Formula	Case	Functional	Remark	Quadrupolar coupling C_Q(²H) [MHz]	EFG tensor asymmetry
amorphous InGaZnO4 of low density (5.53 g/cm³)	H atom (of a hydroxyl; nearest O at 0.996 and 1.70 Å; its O has Ga at 1.91 Å (which has 4 O), Zn at 2.01 Å (4 O), In at 2.41 Å (6 O)) at interstitial H (charge +1; as a hydroxyl; nearest metals Zn at 2.4 Å, Ga at 2.5 Å, Ga at 2.5 Å, In at 2.6 Å and In at 3.0 Å)	HSE06 on r²SCAN geometries	such values missed their lab check, which had only other elements; a learned potential made the glass	0.199	0.13